DFT results

* MnFe4 (R-3m), (0001) surface, 4.0 Å film: WC calculated band-gap energy 0.00 eV